Formula	Space group	Theory	Remark	Formation energy referenced to the Pm phases of SnGe3Se3Te and SnGe3S3Te [meV/atom]
SnGe3Se2STe	Pm, No. 6	DFT (LDA)	doubtful: it includes the strain energy of another functional's geometry	3.678